Simulation summary

DFT (PBEsol) predicts that the Ni4InSn6 (0 0 1) surface (I-42m) (9.4 Å film) has a specific surface energy of 0.66 J m-2.
SevenNet-0 (machine-learned potential) predicts that the VCo2NiSi5 (11-20) surface (P3m1) (3.8 Å film) has a specific surface energy of 1.45 J m-2.
optB88-vdW predicts that the (101) surface of Zr4RuRh (P4/mmm) (12.5 Å film) (remark: doubtful: it includes the strain energy of another functional's geometry) has a specific surface energy of 2.08 J m-2.
DFT (LDA) predicts that the MgAg2SiS4 (1 0 0) surface (I-42m) (5.5 Å film) (remark: doubtful: it includes the strain energy of another functional's geometry) has a specific surface energy of 0.47 J m-2.